Computed values

With PBEsol, we obtain for the (1 1 0) cubic Ni2AgSn surface [Fm-3m, #225] (4.3 Å thick layer) a DOS near EF (about ±0.2 eV) of 0.527 states/eV per atom.
With PBEsol, we obtain for tetragonal InSn [P4/mmm, #123] a volume per atom of 26.1 Å3/atom.
Calculations on the (10-10) NiAs-type CrTe surface (7.1 Å thick layer) with PBE (remark: doubtful) yield a DOS near EF (about ±0.2 eV) of 0.313 states/eV per atom and a spin polarization near the Fermi level of 75.97 %.
Calculations on the (0 1 0) monoclinic PtAu3 surface [C2/m, #12] (5.7 Å thick layer) with RPBE (remark: doubtful: it includes the strain energy of another functional's geometry) yield a γ_surf of 1.19 J/m^2.
Calculations on Sn substituting for Lu (site 1 of 2) in LuGaO3 [P63cm] (1 in 6) with r2SCAN yield a lattice parameter a of 5.910 Å, a unit-cell edge length c of 11.75 Å, a ⟨d⟩ from the doped site to its 7 NNs of 2.254 Å and a relative variation of the volume per atom of 0.326 %.
Calculations on trigonal ordered InSe0.5S0.5 [P-3m1, #164] with SevenNet-0+D3(BJ) (machine-learned potential) yield an isotropic shear modulus μ (Hill approximation) of 14.03 GPa, an E_VRH of 37.21 GPa, a C11 of 73.53 GPa, a C12 of 35.47 GPa, a C13 of 16.84 GPa and a C33 of 49.10 GPa.
Calculations on the (11-20) rhombohedral CaGa2Sb2 surface [R-3m, #166] (4.4 Å thick layer) with PBE yield a conduction band minimum below the vacuum level of 3.44 eV.
Calculations on the (0 1 0) monoclinic Al6As2PSb3 surface [Cm, #8] (18.7 Å thick layer) with PBE yield an E_vac − E_VBM of 4.82 eV.